First-principles data

Compound & Space group & Case & Functional & Lowest optical phonon at the zone centre (negative if imaginary) [cm⁻¹] \\
\hline
WAs$_2$ & C2/m & (001)-plane biaxial strain: -0.5% & DFT-PBEsol & 119.8 \\
CoLaP & I4$_1$md & (001)-plane biaxial strain: -1.6% & hybrid DFT (HSE06) & 87.63 \\
BAl$_4$As$_4$Sb & I$\bar{4}$m2 & shear strain of +1.5% between the [100] and [001] directions & PET-OMAD-S+D3(BJ) (machine-learned potential) & 50.43 \\
InSn$_3$O & Pm$\bar{3}$m & - & DFT (r2SCAN) & -211.4 \\
Hg$_2$MgS$_3$ & Cc & under uniaxial strain of +3.6% in the [010] direction & DFT (r2SCAN) & 22.17 \\
AlGa$_2$Rh$_3$ & P4/mmm & in the unit cell of Co$_3$Ga$_2$Al & BEEF-vdW & 128.5 \\
Ba4BiTe2Br & I4/mmm & on the lattice of Sr4BiTe2Br & PBEsol+D3 & 27.55 \\
VRu2Zn & P4/mmm & -0.5% uniaxial strain along [110] & HSE03 & 97.26 \\
Sn$_2$ZnZr & P4/mmm & pressurized to 1.5 GPa & DFT-PBEsol & 76.08 \\
AgCu2AlO4 & I-42m & - & DFT (r2SCAN) & 79.39 \\
Lu$_2$AsBi & R$\bar{3}$m & (0001)-plane biaxial strain: +2.4% & HISS & 80.13 \\
antiperovskite Ca3SnO & Pm-3m & - & optB88-vdW & 112.8 \\